formula; space group; system; functional; remark; result
aluminum–calcium neutral-atom pair in isolation; -; lowest state found, E(AB) − E(A) − E(B); scalar-relativistic MP2; not checked against measurements; "potential energy of interaction with the atoms 0.5 Å apart 632.3 eV; potential energy of interaction with the atoms 0.6 Å apart 372.5 eV; potential energy of interaction with the atoms 0.7 Å apart 239.7 eV; potential energy of interaction with the atoms 0.8 Å apart 165.2 eV; potential energy of interaction with the atoms 0.9 Å apart 116.6 eV; potential energy of interaction with the atoms 1 Å apart 80.69 eV"
amorphous SiO2 surface with 4.1 OH groups per nm²; -; band of the O-H stretch of OH bonded to Si (one mode per cell) at the reacting site before the step O-H* + O-MoCl4* → (O)2MoCl3* + HCl (earlier: MoCl5 binds at O-H and loses Cl as HCl), lateral cell size 1.5 nm²; r2SCAN+rVV10; one small patch, and a learned potential made the glass; "average length of the stretching bonds 0.962 Å; longitudinal Cartesian force constant between the bonded atoms 50.0 eV/Å²"
amorphous gallium zinc oxide with an atomic Ga:Zn ratio of 1:1; -; "Ga atom (with a share of the trapped electrons; neighbours O at 1.86, 1.87 and 2.01 Å; nearest metal Ga at 2.38 Å; 4.33 Å from the defect) at an O vacancy holding one H (charge -1; as H on metal; the missing O was bonded to 3 Ga; nearest metals Ga at 1.8 Å, Ga at 1.9 Å, Ga at 2.3 Å, Zn at 3.1 Å and Zn at 3.2 Å)"; r2SCAN meta-GGA; "a learned potential made the glass; metals trap two of the electrons, and in HSE06 such forms are almost never as stable as charge +1"; defect-induced increase in the s-electron population of the atom's sphere 0.13
bare RuAl(110) surface; -; "O atom (bonded to C; one of 2 alike) of intact adsorbed W(CO)6, coverage 1.00 × 10¹⁴ cm⁻²"; r2SCAN on r2SCAN+rVV10 geometries; at best metastable, as a reacted form is lower; ground-state q_Bader(O) -1.11 e
one Ag atom in Pt(111) (substitutional site, top surface layer); -; -; RPBE on rescaled rev-vdW-DF2 geometries; the same calculation in rev-vdW-DF2 missed its lab check on pure metals; "substitution energy of Ag for Pt relative to bulk Ag and bulk Pt -0.24 eV; energy change on moving the impurity to this site from an equivalent site 4.6 Å below the surface -0.40 eV"
gallium–cadmium neutral-atom pair in isolation; -; lowest state found, E(AB) − E(A) − E(B); scalar-relativistic r2SCAN; not checked against measurements; "potential energy of interaction with the atoms 0.7 Å apart 689.3 eV; potential energy of interaction with the atoms 0.8 Å apart 425.2 eV; potential energy of interaction with the atoms 0.9 Å apart 269.4 eV; potential energy of interaction with the atoms 1 Å apart 170.6 eV; potential energy of interaction with the atoms 1.1 Å apart 106.7 eV; potential energy of interaction with the atoms 1.2 Å apart 67.31 eV"
the aqueous cleavage of the B-O bond of B(OH)2-OSi(OH)3 (a cluster model of borosilicate glass) by H2PO4⁻; -; 3 further explicit waters, etchant at 1 mol/L, associative path; PBE0-D3(BJ)/SMD//B3LYP-D4; this method missed its lab check; "ΔG‡(25 °C, largest rise from reactants or any earlier minimum) 45.9 kJ/mol; log10 of the Eyring rate constant per bond (s⁻¹) at 25 °C and 1 M etchant 4.7"
C(CC)CCH(O)CCHCH ring adsorbed on Mo(111); -; -; optB88-vdW//rev-vdW-DF2; the same calculation in rev-vdW-DF2 missed its lab check; ΔE_form with CH4, H2O and H2 gases as the energy reference 7.85 eV
Ge; Fd-3m; intrinsic stacking fault (ISF) on (111), in-plane biaxial strain of +2% (positive = tensile); HSE06 on r2SCAN geometries; "not checked against measurements; the cell has little or no gap"; planar fault energy 87.3 mJ/m²
gaseous ZrCl2(OMe)2; -; name: dichlorodimethoxozirconium; ωB97M-V without VV10//ωB97X-D3(BJ); not checked against measurements; isotropic static electronic polarizability 15.7 Å3
zinc-blende BN; -; interstitial W atom (W_i); HSE06 hybrid DFT; -; "nearest-neighbour W–N distance, charge state +3 1.84 Å; nearest-neighbour W–N distance, charge state +2 1.86 Å; nearest-neighbour W–B distance, charge state +1 1.89 Å; nearest-neighbour W–B distance, charge state 0 1.89 Å; nearest-neighbour W–B distance, charge state -2 1.88 Å"
manganese–selenium neutral-atom pair in isolation; -; lowest state found, E(AB) − E(A) − E(B); scalar-relativistic r2SCAN; not checked against measurements; "potential energy of interaction with the atoms 0.6 Å apart 768.8 eV; potential energy of interaction with the atoms 0.7 Å apart 461.4 eV; potential energy of interaction with the atoms 0.8 Å apart 281.7 eV; potential energy of interaction with the atoms 0.9 Å apart 172.3 eV; potential energy of interaction with the atoms 1 Å apart 106.6 eV; potential energy of interaction with the atoms 1.1 Å apart 66.78 eV"
bare NiSi(010), in the setting Pnma, whose b is the shortest axis; -; "reaction Ru(tmm)(CO)3 → Ru(tmm)(CO)2* + CO* (Ru(tmm)(CO)3 = tricarbonyl(trimethylenemethane)ruthenium) at a full inhibitor layer of (dimethylamino)trimethylsilane (bound by SiMe3(NMe2) → SiC5H14N* + ½ H2; 0.9 per nm²), 1.13 nm² cell"; r2SCAN+rVV10; "not checked against measurements; the slab has a lower form"; "apparent barrier (transition state vs. separated reactants) -0.90 eV; Ea from the adsorbed state 0.25 eV; shift of the transition-state energy by the inhibitor, inhibited less uninhibited surface, each at its best site 0.58 eV; energy change of reaction from isolated reactants to adsorbed products -1.92 eV"
InGaZnO4; P2/m; H–vacancy complex (H_i–V_Ga), cation-ordered cell, M = 1 μB at charge -1, M = 0 μB at charge -2; r2SCAN meta-GGA; "one charge is never the lowest (negative U); this method missed its lab check"; "(-/2-) double acceptor level above the valence band 0.71 eV; (-/2-) double acceptor level below the conduction band 1.08 eV"
CuAl2; I4/mcm; Hf on Cu's site, rich limits set by the pure elements or spontaneous vacancies, ignoring other compounds; RPBE on r2SCAN geometries; not checked against measurements; "defect formation energy of dissolved Hf, Cu-rich chemical potentials, bulk Hf reference 1.65 eV; defect formation energy of dissolved Hf, Al-rich chemical potentials, bulk Hf reference 1.20 eV"
gas-phase DEA channel Mg(OAc)2 + e⁻ → Mg(OAc) + OAc⁻; -; -; PBE0-D3(BJ)//ωB97X-D3(BJ); not checked against measurements; reaction threshold energy from thermochemistry at 0 K 2.26 eV
clean Ru(0001) surface; -; one impact of a neutral 25 eV Ar atom, incident perpendicular to a 0 K slab, targeted 0.1 Å from the middle of the widest opening between the top atoms, undeflected path passing 1.46 Å from one top Ru atom and 1.58 Å from another, depths positive below and negative above the uppermost host atom; r2SCAN molecular dynamics; one trajectory, not a mean; "instantaneous depth of the bombarding particle 35.8 fs into the trajectory -0.56 Å; instantaneous depth of the bombarding particle 66.7 fs into the trajectory -0.80 Å; instantaneous depth of the bombarding particle 86.5 fs into the trajectory -1.45 Å; instantaneous depth of the bombarding particle 103.6 fs into the trajectory -2.10 Å; instantaneous depth of the bombarding particle 120.1 fs into the trajectory -2.75 Å; instantaneous depth of the bombarding particle 136.4 fs into the trajectory -3.39 Å"
encounter complex in the gas-phase protolytic reaction of SiH2Cl2 with N2H4 yielding SiHCl2NHNH2 and H2; -; 2S+1 = 1; ωB97X-D3(BJ); -; "Si-H internuclear distance for the bond broken in going from reactants to products 1.48 Å; Mayer bond order of the reaction's scissile Si–H bond 0.93; H-N internuclear distance for the bond broken in going from reactants to products 1.02 Å; Mayer bond order of the reaction's scissile H–N bond 0.96; separation of the silicon and nitrogen atoms between which the reaction forms a bond 2.28 Å; Mayer bond order of the Si–N bond formed in the reaction 0.37"
krypton–barium neutral-atom pair in isolation; -; state: lowest found, ratio: interaction energy / unscreened nuclear repulsion energy; scalar-relativistic r2SCAN; not checked against measurements; "ratio of the interatomic potential to the unscreened nuclear Coulomb repulsion at 3.75 Å 1.31e-05; ratio of the interatomic potential to the unscreened nuclear Coulomb repulsion at 4 Å 1.04e-05"
rutile-phase TiO2 with 1 substitutional Sn on the Ti sublattice per 16-formula-unit supercell; -; stress-free, space group Fmmm; HSE06 on r2SCAN+rVV10 geometries; not checked against measurements; calculated E_gap 3.40 eV
diamond cubic Si; Fd-3m; Zn-vacancy complex (V_Si–Zn_Si), ground-state structure at each charge state q; DD-r2SCAN; the spin is unsure; "lowest principal value of the defect elastic dipole, q = -2, Fermi energy at the valence-band maximum (expansion positive) -11.1 eV; elastic dipole tensor, middle principal component, q = -2, EF at VBM, positive if the defect expands the lattice -3.9 eV; highest principal component of the elastic dipole tensor, P_max (charge state -2, Fermi level at the valence band maximum, positive for expansion of the host) -3.9 eV"
helium–zirconium neutral-atom pair in isolation; -; lowest electronic state found, head-on collision, vs. center-of-mass energy; scalar-relativistic CCSD(T); not checked against measurements; "internuclear separation at closest approach for E = 1 eV 1.731 Å; internuclear separation at closest approach for E = 3 eV 1.454 Å; internuclear separation at closest approach for E = 10 eV 1.178 Å; internuclear separation at closest approach for E = 30 eV 0.913 Å; internuclear separation at closest approach for E = 100 eV 0.642 Å; internuclear separation at closest approach for E = 300 eV 0.4413 Å"
ferroelectric LiNbO3; R3c; F-for-O substitution (F_O); HSE06 hybrid DFT; "a further charge may be stable; this method missed its lab check"; "maximum stable charge state 1 e; q_min (lowest stable charge state) 0.00 e"
the gas-phase dissociative electron attachment e⁻ + MoFCl → MoF⁻ + Cl; -; -; CCSD(T)//ωB97X-D3(BJ); "not checked against measurements; a ground state's spin is unsure"; reaction threshold energy from thermochemistry at 0 K 3.11 eV